DFT results

According to HSE06, orthorhombic Y₂HfO₅ (Pnma) has a volume of 13.7 Å³/atom.
At the r2SCAN level, cubic Pd₅S₈ (F-43m) shows a volume of 19.2 Å³/atom.
According to HSE06+D3, tetragonal Ag₃InAl₂Se₆ (I-4) has a volume of 24.7 Å³/atom.
According to r2SCAN, Cs₂Mg(SeO₄)₂·6H₂O Tutton's salt has a volume of 12.4 Å³/atom.
According to r2SCAN+rVV10, X1-gadolinium orthosilicate has a volume of 12.8 Å³/atom.
At the r2SCAN level, Tb4CuS3 (R-3m) shows a volume of 21.8 Å³/atom.
At the r2SCAN level, La3Ru2Sn3 (C2/m) shows a volume of 26.1 Å³/atom.
According to r2SCAN, tetragonal Mn₂Si (I4/mmm) has a volume of 12.0 Å³/atom.
According to r2SCAN+rVV10, spinel CuIn₅S₈ has a volume of 21.8 Å³/atom.
According to r2SCAN, orthorhombic Mn₂Al₂B (Cmcm) has a volume of 11.9 Å³/atom.
According to r2SCAN, monoclinic Ti₄TaV (C2/m) has a volume of 17.1 Å³/atom.
According to vdW-DF-cx, Sc2GeTe4 (R-3m) has a volume of 28.3 Å³/atom.
According to r2SCAN, CeIn2Bi (P4/mmm) has a volume of 27.8 Å³/atom.
According to r2SCAN, orthorhombic BaLaCuSe₃ (Pnma) has a volume of 28.2 Å³/atom.
At the r2SCAN level, monoclinic Mg(BF₄)F (C2/c) shows a volume of 11.6 Å³/atom.
At the r2SCAN level, hexagonal La₂₃AuAl₇₂ (P-6m2) shows a volume of 22.2 Å³/atom.
At the r2SCAN level, Sr2F5 (C2/m) shows a volume of 16.6 Å³/atom.
According to r2SCAN+rVV10, tetragonal In₇RhAs₈S₃₂ (I-4) has a volume of 25.1 Å³/atom.
According to r2SCAN, monoclinic YMg₁₁Ni (C2/m) has a volume of 21.7 Å³/atom.
At the HSE06 level, Li8TaNb7O24 (R3) shows a volume of 10.5 Å³/atom.
According to r2SCAN, SrAuIn3 (I4mm) has a volume of 26.4 Å³/atom.
At the r2SCAN+rVV10 level, CuPt-ordered InSb₀.₅As₀.₅ shows a volume of 31.4 Å³/atom.
At the r2SCAN+rVV10 level, monoclinic ordered Bi₂Te₂.₅Se₀.₅ (Cm) shows a volume of 34.0 Å³/atom.
At the r2SCAN level, triclinic Bi₇Zn₁₆AlV₈O₄₈ (P1) shows a volume of 12.9 Å³/atom.